Computed values

CuAuSn in F-43m, neutral Sn vacancy, 24-atom cell / mBEEF (remark: doubtful) / electronic DOS in a window of about ±0.4 eV centered on the Fermi energy 0.370 states/eV per atom
ordered Cs₀.₅Li₀.₅I(100) surface in #71, t_film = 11.7 Å / MGGAC / IP 6.00 eV
CoAl5 in P-3m1, (10-10) surface, 9.7 Å film / v2-sregTM / electronic DOS in a window of about ±0.2 eV centered on the Fermi energy 0.535 states/eV per atom / spin polarisation near the Fermi level -21.19 % / maximum atom-resolved spin moment 1.261 μB
Ga₆As₅Sb in #25, tin incorporated on the arsenic sublattice (site 2 of 3), 1/20 substitution / r²SCAN / lattice parameter a 4.061 angstrom / b-axis length 12.21 angstrom / lattice parameter c 5.790 angstrom / avg. dopant–NN distance (4 neighbors) 2.566 angstrom / ΔV/V (per-atom volumes) 1.027 %
SnCu₃, (001) film, thickness t ≈ 10 Å / HSE / electronic DOS in a window of about ±0.2 eV centered on the Fermi energy 0.279 states/eV per atom
SrCs₂Ge₂Se₄ in #12 / r²SCAN / density 4.581 g/cc / average nearest-neighbor distance 2.829 angstrom / lattice parameter a 17.93 angstrom / b-axis length 4.103 angstrom / lattice parameter c 9.041 angstrom / β angle of the conventional unit cell 117.4 deg
terbium sesquioxide (Tb₂O₃) in #164 / TASK / electronic DOS in a window of about ±0.2 eV centered on the Fermi energy 1.898 states/eV per atom / spin polarisation near the Fermi level -100 % / maximum atom-resolved spin moment 5.816 μB
Zr₄Hf₄Sc₃ in #71 / HSE / calculated band gap Eg 0.00 eV
SrZnAsF, (100) film, about 8 Å thick, with P for the outermost As / HSEsol / calculated direct band gap 1.811 eV
dihafnium silicide (Hf₂Si) in #140, lutetium incorporated on the hafnium sublattice, 1/16 substitution / SevenNet-0 (machine-learned potential) / energy of substitution 0.54 eV
CuAg₇ in #225, neutral nitrogen interstitial, 32-atom supercell, referenced to the pure elements / r²SCAN (remark: doubtful) / defect formation enthalpy ΔHf 2.78 eV
Sn₂Lu(001) surface in #63, t_film = 10.6 Å / HSE / workfunction 3.96 eV
In₃Pt₂Ca₃(101̄0) surface in #189, t_film = 19.1 Å / r2SCAN+SOC / surface energy 0.93 J m-2
Cu₂Ag₂Co₃(100) surface in #107, t_film = 6.6 Å / HSE / electronic DOS in a window of about ±0.2 eV centered on the Fermi energy 0.254 states/eV per atom / spin polarisation near the Fermi level -14.97 % / maximum atom-resolved spin moment 2.255 μB
Bi₂MgSr₂ in #36 / PET-OMat-S (machine-learned potential) / V/N 36.6 Å³ per atom
VCuRb₂S₄(010) surface in #70, t_film = 13.2 Å / HSE / IP 4.89 eV
VTaB₄(112̄0) surface in #191, t_film = 7.6 Å / HSE12s / electronic DOS in a window of about ±0.2 eV centered on the Fermi energy 0.205 states/eV per atom
CoSc₂Mg₂ in #139 / HSE / magnetic moment per atom 0.22 μ_B/atom
Cu₂LaP₂, (10-11) film, thickness ≈ 12 Å, indices referred to the ordered cell / HSE / electronic DOS in a window of about ±0.2 eV centered on the Fermi energy 0.483 states/eV per atom
Zn₂ZrMg, (110) film, around 9 angstroms thick, outermost magnesium swapped out for silver / GGA-PBEsol / average nearest-neighbor distance 2.742 angstrom / geometric thickness (center to center of the outermost atoms) 6.510 angstrom / substituent–host nearest-neighbor distance in the film 2.677 angstrom
W₃Se₂Te₄ in #187, phosphorus incorporated on the tellurium sublattice (site 1 of 2), 1/16 substitution / r²SCAN (remark: doubtful: the moment doesn't fit the electron count, so bands are partly filled on this k-mesh) / net spin magnetisation per cell 0.625 μB / maximum atom-resolved spin moment 0.091 μB
Nb8Mn5Fe3 in Pm-3m / r²SCAN / density 8.588 g/cc / average nearest-neighbor distance 2.648 angstrom / lattice parameter a 6.120 angstrom / average distance from Mn to its 8 nearest neighbors 2.649 angstrom / average distance from Fe to its 8 nearest neighbors 2.651 angstrom
ScGeTe(100) surface in #129, t_film = 5.7 Å / r2SCAN+SOC / workfunction 4.32 eV
Pt8Cu in I4/mmm / GGA-PBEsol / electronic DOS in a window of about ±0.4 eV centered on the Fermi energy 1.308 states/eV per atom / G_Hill 86.32 GPa / polycrystalline Young's modulus (Hill) 234.5 GPa / c11 404.1 GPa / c12 190.2 GPa / c13 235.3 GPa
Mn₅Si in #123 / MACE-MPA-0 (machine-learned potential) / lowest optical-branch frequency at the BZ center (negative for an imaginary mode) 106.3 cm-1
Pd₃RhCa₂Ge₄ in #115 / HSE / electronic DOS in a window of about ±0.4 eV centered on the Fermi energy 0.351 states/eV per atom
WC-type ZrSe in #187 / DFT-LDA / electronic DOS in a window of about ±0.4 eV centered on the Fermi energy 0.231 states/eV per atom
AlNi₅Se₂ in #139, sheet, 2-layer slab / vdW-DF3-opt1 / cleavage energy Ecl 0.38 J m-2
Al₅Cu(101) surface in #123, t_film = 8.2 Å / HSE / electronic DOS in a window of about ±0.2 eV centered on the Fermi energy 0.356 states/eV per atom
Ti4Mo3 in Cm, (010) surface, 6.3 Å film / r²SCAN / workfunction 3.59 eV
W in Im-3m, Gd substituting for W, 1 in 32 / HSE03 / spin polarisation near the Fermi level -1.27 % / net spin magnetisation per cell 7.049 μB / maximum atom-resolved spin moment 7.091 μB
Mo₅W₄Ta in #123 / GGA-PBEsol / G_Hill 136.7 GPa / polycrystalline Young's modulus (Hill) 354.6 GPa / c11 506.7 GPa / c12 187.4 GPa / c13 180.7 GPa / c33 504.2 GPa